Simulation summary

Crystal, Case, Method, Remark, "Electron affinity (from the bulk band edge, mean of both faces) [eV]"
vacuum-separated Hf0.5Zr0.5O2 (100) slab containing 8 cation planes and constructed from the tetragonal structure (space group P42/nmc), "indices based on a 3.6 × 3.6 × 5.2 Å unit cell, layered Hf/Zr ordering, bare surfaces", HSE06 on r2SCAN+rVV10 geometries, not checked against measurements; it may have no barrier to the lower form; only metastable; the k-mesh can miss a band edge, 1.98